We ran r2SCAN meta-GGA on KSn2Cl5 (I4/mcm) and found that its mean atomic volume is 28 Å3/atom. When the (010) surface of InI (Cmcm) (6.2 Å film) is calculated with r2SCAN+rVV10+SOC, the electron affinity (EA) is 2.5 eV. When a P atom occupying an As lattice site (PAs) in Cu3AsS4 (Pmn2_1) (1 in 4) is calculated with DFT (PBE), the substitutional energy is -0.5 eV. When a Re atom occupying a Mo lattice site (ReMo) in NbMoS4 (P-6m2) (under +3% of biaxial strain in the (0001) plane, 1 in 4) is calculated with revPBE, the density of states within about 0.4 eV of the Fermi energy is 0.456 states/eV per atom. We ran DFT (PBE) on the (1 1 0) face of WGeSi (I4mm) (4.6 Å film) and found that its density of states within about 0.2 eV of the Fermi energy is 0.922 states/eV per atom. When a neutral vacancy on the Ga sublattice (VGa) in ZnGa2O4 spinel (28-atom cell, from the pure elements) is calculated with DFT (PBEsol), the energy of formation is 9.1 eV. We ran HSE06 hybrid DFT on InGaZnO4 (R3m) and found that its theoretical energy band gap is 3.1 eV. In experiments on InGaZnO4 (R-3m), the band gap is 3.5 eV (single crystal). When the (1 0 0) face of ε-Ag3Sn (Pmmn) (4.8 Å film) is calculated with PBE+D3, the work function Φ is 4.4 eV. We ran DFT (PBEsol) on YScInN3 (P2/m) and found that its bulk modulus K is 184 GPa. When ordered In0.4Ga0.4Al0.2P0.8As0.2 (Cm) is calculated with DFT-LDA, the mean atomic volume is 22 Å3/atom. We ran PET-OMat-S (machine-learned potential) on a neutral vacancy on the Zn sublattice (VZn) (site 3 of 4) in MgCdZn4O6 (P3m1) (36-atom cell, from the pure elements) and found that its energy of formation is 5.4 eV. We ran optB86b-vdW on a neutral Zr vacancy in ZrTi2C3 (P-3m1) (24-atom cell) and found that its density of states within about 0.4 eV of the Fermi energy is 0.301 states/eV per atom.